- InAl5N6 (P3m1), neutral N vacancy (site 1 of 6), 48-atom cell: DFT (PBEsol) mean outward shift of the defect site's first shell of neighbours -0.010 Å, largest shift of a host atom 0.060 Å
- Pd2NiZn (P4/mmm): DFT (PBEsol) lattice constant a 4.240 Å, lattice constant c 2.907 Å
- ordered LaPt2Sn0.5Si1.5 (C222, no. 21), silicon-site germanium (5-fold site), 1 out of 9: hybrid DFT (HSE06) substitution energy 0.22 eV
- Ag8 Rh1 (I4/mmm, no. 139), (001) slab, t_film = 4.1 Å: DFT (r2SCAN) (remark: doubtful) density of states within about 0.2 eV of the Fermi level 0.526 states/eV per atom
- MgTl2Cl4 (C2/m), (110) surface, 10.8 Å film: MS0 (remark: doubtful: it includes the strain energy of another functional's geometry) surface energy 0.15 J/m²
- B4As3P (P-43m): DFT (PBEsol) mean electron effective mass 0.30 electron masses
- Bi2 Ca3 Pd4 (C2/m, no. 12), neutral palladium vacancy (9-fold site), 36-atom cell, chemical potentials of the pure elements: r²SCAN+SOC (remark: doubtful: it includes the strain energy of another functional's geometry) formation energy 0.88 eV
- Au1 Ga1 Mg2 Se4 (I-42m, no. 121), neutral magnesium-on-gold antisite defect, 32 atoms per supercell: DFT (r2SCAN) mean outward shift of the defect site's first shell of neighbours -0.053 Å, largest shift of a host atom 0.059 Å